## Sc3RhGa2 (P4/mmm)
hybrid DFT (HSE06) results
electronic density of states near the Fermi level (within about 0.2 eV): 0.316 states/eV per atom